Calculated properties

Crystal  System  Functional  Shortest non-bonded adsorbate N to surface Sn distance [Å]  Largest N-N bond length change upon adsorption [Å]
N2 adsorbed on fluorinated rutile SnO2(110) with 4.7 terminal and 4.7 bridging F per nm²  intact molecule, surface coverage 0.78 nm^-2  r²SCAN+rVV10  3.65  0.000